Compound & Symmetry & Functional & Result \\
\hline
orthorhombic BaLaFeO$_4$ & Pnma & r²SCAN & mean spins with what they induce (Fe) 4.87 μB \\
cubic Mg$_2$Ni$_6$N & Fm$\bar{3}$m & r²SCAN & mean spins with what they induce (Ni) 0.11 μB \\